First-principles data

crystal  space group  case  theory  remark  result
rhombohedral HfWCSi  R3m  biaxial ε∥ = -0.8%, (0001) plane  r2SCAN+rVV10  -  average DOS within approximately ±0.2 eV of the Fermi level 0.307 states/eV per atom; avg. Fermi velocity vF 3.802 10⁵ m/s
AlB2-type niobium diboride  P6/mmm  under uniaxial strain of -2% in the [0001] direction  DFT-PBEsol  -  average DOS within approximately ±0.2 eV of the Fermi level 0.317 states/eV per atom; avg. Fermi velocity vF 8.439 10⁵ m/s; elastic strain energy 4.272 meV atom⁻¹; σ_uniaxial (tensile > 0) -7.177 GPa
ReMn5Pt2  Amm2  -1.6% uniaxial strain along [001]  DFT-PBEsol  -  average DOS within approximately ±0.2 eV of the Fermi level 0.551 states/eV per atom; elastic strain energy 4.269 meV atom⁻¹; σ_uniaxial (tensile > 0) -6.841 GPa
orthorhombic WVO₄  Cmmm  -  DFT-r2SCAN  -  average DOS within approximately ±0.2 eV of the Fermi level 0.283 states/eV per atom; near-EF spin polarization 73.36 %; highest spin moment of any atom 1.818 μB
β-tin silicon  I4₁/amd  -  r2SCAN+D3(BJ)  -  average DOS within approximately ±0.2 eV of the Fermi level 0.334 states/eV per atom; avg. Fermi velocity vF 12.99 10⁵ m/s
monoclinic Si₄CSn₃  Pm  under an applied pressure of 2 GPa  r2SCAN+rVV10  doubtful: the k-mesh, or the interpolation on it, may be too coarse  average DOS within approximately ±0.2 eV of the Fermi level 0.188 states/eV per atom
rhombohedral InGaPSb  R3m  -  DFT-r2SCAN  -  average DOS within approximately ±0.2 eV of the Fermi level 0.113 states/eV per atom
trigonal V₂SSe₂  P-3m1  -  LDA (VWN)  -  average DOS within approximately ±0.2 eV of the Fermi level 0.857 states/eV per atom; near-EF spin polarization 53.64 %; highest spin moment of any atom 1.563 μB
1T-TaSe2  P-3m1  -  optB88-vdW  -  average DOS within approximately ±0.2 eV of the Fermi level 0.591 states/eV per atom; avg. Fermi velocity vF 4.591 10⁵ m/s
Ta2Zr3Al  R32  -  LAK  -  average DOS within approximately ±0.2 eV of the Fermi level 0.952 states/eV per atom
TiMoN  I41md  -1.6% biaxial strain in the (001) plane  DFT (LDA)  -  average DOS within approximately ±0.2 eV of the Fermi level 0.886 states/eV per atom
hexagonal LaPt₅  P6/mmm  -  DFT-PBEsol  -  average DOS within approximately ±0.2 eV of the Fermi level 0.719 states/eV per atom
Ti2CN  R-3m  +1.5% biaxial strain in the (0001) plane  DFT (LDA)  -  average DOS within approximately ±0.2 eV of the Fermi level 0.318 states/eV per atom; avg. Fermi velocity vF 6.065 10⁵ m/s; elastic strain energy 8.067 meV atom⁻¹; direction-averaged in-plane stress σip (positive for tension) 9.176 GPa
PdAuSn8  C222  +1.5% biaxial strain in the (001) plane  WC  doubtful  average DOS within approximately ±0.2 eV of the Fermi level 0.433 states/eV per atom
Be  P63/mmc  +1.6% biaxial strain in the (0001) plane  optB86b-vdW  -  average DOS within approximately ±0.2 eV of the Fermi level 0.070 states/eV per atom; direction-averaged in-plane stress σip (positive for tension) 4.880 GPa
Mg  Im-3m  -  DFT-PBE  -  average DOS within approximately ±0.2 eV of the Fermi level 0.414 states/eV per atom
Gd2BiO2  I4/mmm  -  DFT-PBE  -  average DOS within approximately ±0.2 eV of the Fermi level 0.140 states/eV per atom; near-EF spin polarization -10.50 %; highest spin moment of any atom 6.875 μB
HfZrMo4  F-43m  -3% uniaxial strain along [001]  DFT-PBE  -  average DOS within approximately ±0.2 eV of the Fermi level 0.553 states/eV per atom; elastic strain energy 8.552 meV atom⁻¹; σ_uniaxial (tensile > 0) -4.781 GPa
hexagonal WMoO₂S₂  P-6m2  under an applied pressure of 2 GPa  rSCAN  -  average DOS within approximately ±0.2 eV of the Fermi level 0.113 states/eV per atom
CuGaSe2  P4/mmm  -1.5% uniaxial strain along [001]  DFT-PBE  -  average DOS within approximately ±0.2 eV of the Fermi level 0.395 states/eV per atom; avg. Fermi velocity vF 7.537 10⁵ m/s
monoclinic ordered PtGe₀.₄Si₀.₆  C2/m  -  DFT-PBEsol  -  average DOS within approximately ±0.2 eV of the Fermi level 0.357 states/eV per atom
NdCd  Pm-3m  +2% biaxial strain in the (110) plane, other dimensions held  DFT-PBEsol  -  average DOS within approximately ±0.2 eV of the Fermi level 4.177 states/eV per atom; avg. Fermi velocity vF 0.930 10⁵ m/s; near-EF spin polarization 85.84 %; highest spin moment of any atom 3.263 μB; elastic strain energy 6.250 meV atom⁻¹; direction-averaged in-plane stress σip (positive for tension) 1.892 GPa
hexagonal Zr₄ZnPbC₂  P-6m2  -  DFT-PBEsol  -  average DOS within approximately ±0.2 eV of the Fermi level 0.532 states/eV per atom
tetragonal CoNiC₂  P4/mmm  -  DFT-PBEsol  -  average DOS within approximately ±0.2 eV of the Fermi level 0.689 states/eV per atom; avg. Fermi velocity vF 4.084 10⁵ m/s; near-EF spin polarization -23.66 %; highest spin moment of any atom 0.739 μB
tetragonal ThNi₂Ge₂  I4/mmm  biaxial ε∥ = +0.75%, (001) plane  DFT-r2SCAN  -  average DOS within approximately ±0.2 eV of the Fermi level 0.525 states/eV per atom; elastic strain energy 1.437 meV atom⁻¹; direction-averaged in-plane stress σip (positive for tension) 1.733 GPa
trigonal Hf₂TiSe₆  P-3m1  -  PBE+D3(BJ)  doubtful  average DOS within approximately ±0.2 eV of the Fermi level 0.150 states/eV per atom
hexagonal ZnPb  P-6m2  -  revTPSS  -  average DOS within approximately ±0.2 eV of the Fermi level 0.386 states/eV per atom
CuGaO2  Cmc21  +4.5% biaxial strain in the (010) plane  r2SCAN+rVV10  -  average DOS within approximately ±0.2 eV of the Fermi level 0.346 states/eV per atom
tetragonal NiCuAl₂  P4mm  using the PtCuAl₂ cell parameters  LDA (VWN)  -  average DOS within approximately ±0.2 eV of the Fermi level 0.459 states/eV per atom; avg. Fermi velocity vF 6.540 10⁵ m/s
CoNi3GeSi3  Pm  +1.2% biaxial strain in the (001) plane  DFT (LDA)  -  average DOS within approximately ±0.2 eV of the Fermi level 0.270 states/eV per atom; elastic strain energy 3.259 meV atom⁻¹; direction-averaged in-plane stress σip (positive for tension) 3.663 GPa
AlB2-type hafnium diboride  -  -  DFT (LDA)  -  average DOS within approximately ±0.2 eV of the Fermi level 0.102 states/eV per atom
hexagonal MgAuP  P-62m  using the MgAgP cell parameters  DFT-PBE  -  average DOS within approximately ±0.2 eV of the Fermi level 0.150 states/eV per atom